Computed values

Task: estimate the PET-OMat-S (machine-learned potential) result for rhombohedral In3Al2NSb4 (R3m).
Answer: bulk modulus K 44 GPa

Task: estimate the PET-OMAD-S (machine-learned potential) result for HfTa4C5 (R-3m).
Answer: bulk modulus K 291 GPa

Task: estimate the SevenNet-0+D3(BJ) (machine-learned potential) result for trigonal Cs4BiTaF12 (P-3m1).
Answer: bulk modulus K 13 GPa

Task: estimate the PET-OMAD-S (machine-learned potential) result for trigonal Mg3Zn3SSe5 (P3m1).
Answer: bulk modulus K 54 GPa

Task: estimate the LDA result for orthorhombic ordered Ge0.25Si0.75 (Cmcm).
Answer: bulk modulus K 91 GPa

Task: estimate the MACE-MPA-0 (machine-learned potential) result for Hg4Zn4S5Se3 (Cm).
Answer: bulk modulus K 53 GPa

Q: What does PBE give for cubic S (Pm-3m)?
A: The bulk modulus K is 84 GPa.
As measured, S (Fddd) has a bulk modulus of 7.61 GPa (298 K).

Task: estimate the EAM (force field) result for 3C-Ag.
Answer: bulk modulus K 104 GPa
Measurements on Ag (Fm-3m) find a bulk modulus of 100.7 GPa (300 K).

Q: What does PBE give for MgCdSn2O6 (R3)?
A: The bulk modulus K is 132 GPa.

Q: What does PET-OMat-S (machine-learned potential) give for Ga4As3 (R-3m)?
A: The bulk modulus K is 53 GPa.

Q: What does PET-OMat-S (machine-learned potential) give for zinc-blende CdTe (F-43m)?
A: The bulk modulus K is 34 GPa.
In experiments on it, the bulk modulus is 42 GPa (zincblende).

Task: estimate the PET-OMat-S (machine-learned potential) result for monoclinic Pd2PSb2Br (P21).
Answer: bulk modulus K 81 GPa

Q: What does EAM (force field) give for AuAg4 (R-3m)?
A: The bulk modulus K is 110 GPa.

Task: estimate the Stillinger-Weber (force field) result for trigonal ordered Cd0.25Zn0.75S0.75Te0.25 (P3m1).
Answer: bulk modulus K 93 GPa

Task: estimate the PET-MAD-S 1.6 (machine-learned potential) result for tetragonal V3PdCu3In (P4mm).
Answer: bulk modulus K 140 GPa

Q: What does SevenNet-l3i5 (machine-learned potential) give for MgCd2Hg3Se6 (P3m1)?
A: The bulk modulus K is 43 GPa.

Q: What does MACE-MPA-0 (machine-learned potential) give for trigonal CoIrNiSi6 (P3m1)?
A: The bulk modulus K is 175 GPa.

Task: estimate the SevenNet-l3i5 (machine-learned potential) result for rhombohedral BiRuO3 (R3m).
Answer: bulk modulus K 109 GPa

Q: What does SevenNet-0 (machine-learned potential) give for tetragonal Li2Cu4BiAsO8 (P4mm)?
A: The bulk modulus K is 57 GPa.

Q: What does rVV10 give for cubic PbZrO3 (Pm-3m) (under 5 GPa pressure)?
A: The bulk modulus K is 180 GPa.
Measurements on PbZrO3 (orthorhombic (I), Pbam) find a bulk modulus of 154 GPa (Birch-Murnaghan fit with K' fixed at 4, high-pressure X-ray diffraction).

Q: What does PBEsol give for cubic Li3NbS4 (P-43m) (at the lattice parameters of Li3CrS4)?
A: The bulk modulus K is 15 GPa.

Q: What does PET-MAD-S 1.6 (machine-learned potential) give for cubic ZrGe (Fm-3m)?
A: The bulk modulus K is 116 GPa.

Q: What does LDA give for rhombohedral NiAg (R-3m)?
A: The bulk modulus K is 186 GPa.

Task: estimate the PBEsol result for Ca3GeSe4 (Pm-3m).
Answer: bulk modulus K 54 GPa